First-principles data

Within rev-vdW-DF2, VSnS₂Se₂ (Pm) ((100) in-plane biaxial strain of +1.5%) is found to have a maximum distance from Se to its first-shell neighbors of 2.698 Å and a strain perpendicular to the (100) plane of -1.613 %. Ge₆Se₅Te (C2/m) (under uniaxial strain of -1.5% in the [100] direction) was studied in r2SCAN, where its maximum distance from Se to its first-shell neighbors equals 3.259 Å and its average Poisson strain equals 0.446 %. Within r2SCAN+rVV10, lead cadmium selenide (Pb₃CdSe₄) (Amm2) is found to have a maximum distance from Se to its first-shell neighbors of 3.159 Å. magnesium tin cadmium selenide (Mg₂SnCdSe₄) (C2/m) ((010) in-plane biaxial strain of -1.5%) was studied in HSE06, where its maximum distance from Se to its first-shell neighbors equals 2.953 Å and its strain perpendicular to the (010) plane equals 1.236 %. Within HSE06, FeSeO (P2₁/c) ((100) in-plane biaxial strain of -1.2%) is found to have a maximum distance from Se to its first-shell neighbors of 2.373 Å and a strain perpendicular to the (100) plane of 0.526 %. lutetium selenide (LuSe₅) (Cmcm) ((010) in-plane biaxial strain of -1.5%) was studied in r2SCAN+D3(BJ), where its maximum distance from Se to its first-shell neighbors equals 2.992 Å and its strain perpendicular to the (010) plane equals 0.482 %. Hf₂VSe₄Te₂ (C2/m) (under an applied pressure of 6 GPa) was studied in r2SCAN+D3(BJ), where its maximum distance from Se to its first-shell neighbors equals 2.567 Å and its relative change in volume ΔV/V0 equals -11.96 %. ZrTiSe4 (P2/m) (-2% uniaxial strain along [010]) was studied in r2SCAN+D3(BJ), where its maximum distance from Se to its first-shell neighbors equals 2.672 Å and its average Poisson strain equals 0.400 %. Within r2SCAN, Al2Se3 (Pna21) is found to have a maximum distance from Se to its first-shell neighbors of 3.245 Å. C₂HgN₂Se₂ (P2₁/c) (under uniaxial strain of -3% in the [010] direction) was studied in HSE06+D3, where its maximum distance from Se to its first-shell neighbors equals 1.820 Å and its average Poisson strain equals 0.799 %. TeSe (P1) (under uniaxial strain of +0.5% in the [100] direction) was studied in HSE06+D3, where its maximum distance from Se to its first-shell neighbors equals 2.590 Å. Ge₄SeTe₃ (Cm) ((001) in-plane biaxial strain of -1.2%) was studied in HSE06 (remark: doubtful: two programs disagree under PBEsol), where its maximum distance from Se to its first-shell neighbors equals 2.643 Å. Within r2SCAN+D3(BJ), W4S3Se5 (Pm) (+0.8% biaxial strain in the (001) plane) is found to have a maximum distance from Se to its first-shell neighbors of 2.538 Å and a strain perpendicular to the (001) plane of -0.320 %. Rb2Ag2ZrSe4 (C222) was studied in HSE06, where its maximum distance from Se to its first-shell neighbors equals 2.699 Å. Co₈P₈Te₅Se₃ (P1) was studied in HSE06, where its maximum distance from Se to its first-shell neighbors equals 2.537 Å. Sn₂Te₂Se (Cmc2₁) (under uniaxial strain of -0.75% in the [100] direction) was studied in PBEsol, where its maximum distance from Se to its first-shell neighbors equals 2.994 Å and its average Poisson strain equals 0.297 %.